the beryllium tungsten oxide BeWO₄ (space group #216) was studied in G0W0@r2SCAN, where its calculated smallest vertical QP gap minus fundamental QP gap (G₀W₀ without e–h interaction) equals 0.00 eV.

alpha-LiAlO2 (space group R-3m) was studied in G0W0@r2SCAN, where its calculated smallest vertical QP gap minus fundamental QP gap (G₀W₀ without e–h interaction) equals 0.11 eV.

Within G0W0@r2SCAN, H₂SiCO (space group #36) is found to have a calculated smallest vertical QP gap minus fundamental QP gap (G₀W₀ without e–h interaction) of 0.00 eV.

Mg15Zn4O19 (space group R-3) was studied in G0W0@r2SCAN, where its calculated smallest vertical QP gap minus fundamental QP gap (G₀W₀ without e–h interaction) equals 0.19 eV.

BeMoO4 (space group Pm-3n) was studied in G0W0@r2SCAN, where its calculated smallest vertical QP gap minus fundamental QP gap (G₀W₀ without e–h interaction) equals 0.00 eV.

Within G0W0@r2SCAN, VO₁₀N₃ (space group #14) is found to have a calculated smallest vertical QP gap minus fundamental QP gap (G₀W₀ without e–h interaction) of 0.03 eV.

Rb₇GaBF₄Br₇ (space group #160) was studied in G0W0@r2SCAN, where its calculated smallest vertical QP gap minus fundamental QP gap (G₀W₀ without e–h interaction) equals 0.00 eV.

Within G0W0@r2SCAN, the thallium technetium oxide TlTc₂O₈ (space group #2) is found to have a calculated smallest vertical QP gap minus fundamental QP gap (G₀W₀ without e–h interaction) of 0.15 eV.

Within G0W0@r2SCAN, the calcium cadmium oxide Ca₃Cd₂O₅ (space group #71) is found to have a calculated smallest vertical QP gap minus fundamental QP gap (G₀W₀ without e–h interaction) of 0.36 eV.

Within G0W0@r2SCAN, the bismuth rhodium oxide BiRhO₃ (space group #63) is found to have a calculated smallest vertical QP gap minus fundamental QP gap (G₀W₀ without e–h interaction) of 0.34 eV.

BaInI3 (space group Pnma) was studied in G0W0@r2SCAN, where its calculated smallest vertical QP gap minus fundamental QP gap (G₀W₀ without e–h interaction) equals 0.00 eV.

Zn₂SiO₄ (space group #61) was studied in G0W0@r2SCAN, where its calculated smallest vertical QP gap minus fundamental QP gap (G₀W₀ without e–h interaction) equals 0.00 eV.

Within G0W0@r2SCAN, the lithium neodymium arsenide Li₃NdAs₂ (space group #164) (remark: 4f levels left out) is found to have a calculated smallest vertical QP gap minus fundamental QP gap (G₀W₀ without e–h interaction) of 0.78 eV.

Cs2MgTe2 (space group P42/mcm) was studied in G0W0@r2SCAN, where its calculated smallest vertical QP gap minus fundamental QP gap (G₀W₀ without e–h interaction) equals 0.00 eV.